Computed values

(010)-oriented Ga3As2Sb surface (space group Imm2, no. 44), 18.8 Å thin film by SevenNet-l3i5 (machine-learned potential) => surface energy per unit area 0.6 J/m^2
cesium hexaiodostannate(IV) (space group Fm-3m, no. 225), (111) surface plane, 13.3 Å thin film by MACE-MPA-0 (machine-learned potential) => surface energy per unit area 0.0 J/m^2
(110)-oriented Li4C2PN3 surface (space group Amm2, no. 38), 4.0 Å thin film by MACE-MPA-0 (machine-learned potential) => surface energy per unit area 0.2 J/m^2
(010)-oriented CoCuSi2 surface (space group Pmc2_1, no. 26), 5.6 Å thin film by MACE-MPA-0 (machine-learned potential) => surface energy per unit area 1.4 J/m^2
(11-20)-oriented WC-type niobium(III) nitride surface, 14.8 Å thin film by PET-OMat-S (machine-learned potential) => surface energy per unit area 2.7 J/m^2
(0001)-oriented beta-trisilicon tetranitride surface, 4.3 Å thin film by LDA => surface energy per unit area 3.3 J/m^2 [expt.: Si3N4 (phase not stated): mean surface energy 1.8 J/m² (clean powder surface)]
(11-20)-oriented Li2HCl surface (space group R-3m, no. 166), 15.0 Å thin film by PBE (remark: doubtful: it includes the strain energy of another functional's geometry) => surface energy per unit area 0.2 J/m^2
orthorhombic PtSi (space group Pnma), (010) surface, 5.5 Å film by PBE => surface energy per unit area 1.4 J/m^2
brookite TiO2 (space group Pbca), (010) surface, 13.9 Å film by PBE => surface energy per unit area 0.8 J/m^2 [expt.: TiO2 (brookite, Pbca): mean surface energy 1 J/m² (calorimetry)]
(010)-oriented HfTiN surface (space group Cmmm, no. 65), 11.2 Å thin film by rev-vdW-DF2 (remark: doubtful: it includes the strain energy of another functional's geometry) => surface energy per unit area 2.9 J/m^2
(001)-oriented B20 manganese silicide surface, 6.8 Å thin film by LDA (remark: doubtful: it includes the strain energy of another functional's geometry) => surface energy per unit area 2.5 J/m^2
(0001)-oriented dhcp aluminium surface (space group P6_3/mmc, no. 194), 4.6 Å thin film by r2SCAN => surface energy per unit area 0.9 J/m^2 [expt.: Al (Fm-3m): mean surface energy 0.98 J/m² (solid-vapor surface)]
(110)-oriented B2 CoFe surface (space group Pm-3m, no. 221), 11.9 Å thin film by PBEsol => surface energy per unit area 2.6 J/m^2
(100)-oriented D022 VNi3 surface, 7.1 Å thin film by MEAM (force field) => surface energy per unit area 2.1 J/m^2
(001)-oriented θ-aluminium oxide surface (space group C2/m, no. 12), 22.0 Å thin film by MACE-MPA-0 (machine-learned potential) => surface energy per unit area 1.4 J/m^2 [expt.: Al2O3 (phase not stated): mean surface energy 0.905 J/m² (polycrystal)]
(100)-oriented CoNiSi4 surface (space group C2/m, no. 12), 18.6 Å thin film by MACE-MPA-0 (machine-learned potential) => surface energy per unit area 1.3 J/m^2
(001)-oriented IrCoSi2 surface (space group P2_1, no. 4), 4.6 Å thin film by PBEsol => surface energy per unit area 1.8 J/m^2
(110)-oriented B2 ruthenium monoaluminide surface (space group Pm-3m, no. 221), 6.4 Å thin film by LDA (remark: doubtful: it includes the strain energy of another functional's geometry) => surface energy per unit area 2.6 J/m^2
(010)-oriented W2Mo surface (space group Fmmm, no. 69), 6.7 Å thin film by EAM (force field) => surface energy per unit area 2.4 J/m^2
(110)-oriented Mn2IrAu surface (space group P4/mmm, no. 123), 7.9 Å thin film by MACE-MPA-0 (machine-learned potential) (remark: not the ground state) => surface energy per unit area 1.5 J/m^2
(11-20)-oriented AlCu surface (space group P-6m2, no. 187), 8.3 Å thin film by EAM (force field) => surface energy per unit area 1.4 J/m^2
HfTaB2 (space group P4/mmm), (110) surface, 9.3 Å film by PBEsol => surface energy per unit area 2.5 J/m^2
(10-10)-oriented KTlCl2 surface (space group P-3m1, no. 164), 15.0 Å thin film by PBEsol => surface energy per unit area 0.1 J/m^2
(100)-oriented WOS surface (space group Cmmm, no. 65), 6.9 Å thin film by PET-MAD-S 1.6 (machine-learned potential) => surface energy per unit area 0.5 J/m^2